First-principles data

| Crystal | System | Functional | Remark | Result |
|---|---|---|---|---|
| bcc Mo(001) / Cu-terminated θ-CuAl2(001) junction | listed from the bottom up, matched at 4:1 surface cells, strained by up to 2.5%, each crystal's close-packed rows turned from the last one's by 45° | r²SCAN | an idealized interface; the two crystals' first layers interlock; a layer is distorted or partly rebuilt; a lower structure may exist | interlayer distance, lower Mo to upper CuAl₂ 0.08 angstrom |
| Si-terminated fluorite CoSi2(111) / 4 atomic planes of hcp Ti(0001) / Si-terminated fluorite CoSi2(111) junction | listed from the bottom up, matched at 7:12:7 surface cells, strained by up to 1.5%, each crystal's close-packed rows turned from the last one's by 11° then 11°, the two leads aligned | r²SCAN | an idealized interface; a layer is distorted or partly rebuilt | interlayer spacing (between the Ti and the upper CoSi2) 1.81 Å; d_min(Ti–Si) across the Ti/upper CoSi₂ interface 2.46 angstrom; d_min(Ti–Co) across the Ti/upper CoSi₂ interface 2.61 angstrom |